Simulation summary

| Formula | Case | Method | Remark | Standard deviation of the initial-state Zn 1s core-level shift across atoms [eV] | Most negative Zn 1s core-level binding-energy shift from the average (initial-state approximation) [eV] | Maximum initial-state Zn 1s binding-energy shift relative to the mean over these atoms [eV] |
|---|---|---|---|---|---|---|
| non-crystalline InGaZnO4 formed by cooling at 3 kelvin per picosecond | 24 Zn atoms, quenched sample no. 4, free of defects | DFT (r2SCAN) | not checked against measurements; a learned potential made the glass | 0.28 | -0.62 | 0.39 |